DFT results

compound	space group	system	functional	remark	energy relative to the P-3m1 structure [meV/atom]
Sc2CI2	R-3m	started as C2/m	HSEsol	doubtful: it includes the strain energy of another functional's geometry	-0.88
MgIr2Sn2	P4/nmm, #129	-	WC	doubtful: it includes the strain energy of another functional's geometry	195.1
Sn3Se2Te	P-3m1	started as P3m1	r2SCAN+rVV10	-	0.00
TiCuB	R3m	-	LAK	doubtful: it includes the strain energy of another functional's geometry	6.74